First-principles data

formula & system & theory & remark & result \\
\hline
θ-Al$_2$O$_3$ & substitutional Mg on the Al site, 6-coordinate Al site, mean Al–O bond length 1.93 Å, spin-only moments 2 μB (charge +1) and 1 μB (charge 0) & HISS & - & mass-weighted displacement ΔQ between charge states +1 and 0 1.74 amu^½ Å; largest shift in atomic position between the relaxed +1 and 0 charge states 0.19 Å \\
m-HfO$_2$ & complex of an O-site vacancy and substitutional S on the O site, O sites: CN = 3 to Hf, d$_{avg}$ = 2.08 Å, and CN = 3 to Hf, d$_{avg}$ = 2.08 Å, M = 0 μB (q = 0), 1 μB (q = -1), metastable at q = 0 & DD-r²SCAN & one charge is never the lowest (negative U) & mass-weighted displacement ΔQ between charge states 0 and -1 2.98 amu^½ Å; largest shift in atomic position between the relaxed 0 and -1 charge states 0.17 Å \\
beta-Si$_3$N$_4$ & complex of a N-site vacancy and substitutional C on the Si site, 3-coordinate N site, mean N–Si bond length 1.73 Å, spin-only moments 0 μB (charge +3) and 1 μB (charge +2) & r2SCAN & one charge is never the lowest (negative U) & mass-weighted displacement ΔQ between charge states +3 and +2 4.13 amu^½ Å; largest shift in atomic position between the relaxed +3 and +2 charge states 0.53 Å \\
w-AlN & substitutional Ta on the Al site, spin-polarized, total moment 0 μB at charge state +2 and 1 μB at charge state +1 & r2SCAN & - & mass-weighted displacement ΔQ between charge states +2 and +1 1.94 amu^½ Å; largest shift in atomic position between the relaxed +2 and +1 charge states 0.12 Å \\